Computed values

La2PtO2 [P-3m1, trigonal]
functional: DD-r2SCANH with spin-orbit coupling
calculated band-gap energy: 2.08 eV

Ba3Ti4F18 [R3]
functional: r2SCAN
calculated band-gap energy: 0.65 eV